Calculated properties

Calculations on an Sn atom occupying an Ni site in amorphous Ni₅₀Ta₅₀ (averaged over sites) with PBEsol on r2SCAN geometries (remark: the same calculation in r2SCAN missed its lab check; a learned potential made the glass; only 1 site gave a value; sites were chosen for an easy hop of the host's atom) yield a ΔQ relative to Ni self-diffusion (ΔE_m − E_b, vacancy mechanism, E_b > 0 for attraction) of 0.51 eV.
With RPBE on r2SCAN geometries, we obtain for Ga on Ni's site in amorphous Ni50Zr50 (mean over sites) (remark: the same calculation in r2SCAN missed its lab check; a learned potential made the glass; only 2 sites gave a value; sites were chosen for an easy hop of the host's atom) a ΔQ relative to Ni self-diffusion (ΔE_m − E_b, vacancy mechanism, E_b > 0 for attraction) of -0.06 eV.
With RPBE on r2SCAN geometries, we obtain for vanadium in place of an nickel atom in amorphous Ni₅₀Zr₅₀ (averaged over sites) (remark: the same calculation in r2SCAN missed its lab check; a learned potential made the glass; only 1 site gave a value; sites were chosen for an easy hop of the host's atom) a ΔQ relative to Ni self-diffusion (ΔE_m − E_b, vacancy mechanism, E_b > 0 for attraction) of 0.06 eV.
With RPBE on r2SCAN geometries, we obtain for an Bi atom occupying an Ni site in amorphous Ni₅₀Zr₅₀ (averaged over sites) (remark: the same calculation in r2SCAN missed its lab check; a learned potential made the glass; only 1 site gave a value; sites were chosen for an easy hop of the host's atom) a ΔQ relative to Ni self-diffusion (ΔE_m − E_b, vacancy mechanism, E_b > 0 for attraction) of -0.43 eV.
With PBEsol on r2SCAN geometries, we obtain for an Be atom occupying an Ni site in amorphous Ni₅₀Ta₅₀ (averaged over sites) (remark: the same calculation in r2SCAN missed its lab check; a learned potential made the glass; only 2 sites gave a value; sites were chosen for an easy hop of the host's atom) a ΔQ relative to Ni self-diffusion (ΔE_m − E_b, vacancy mechanism, E_b > 0 for attraction) of 0.28 eV.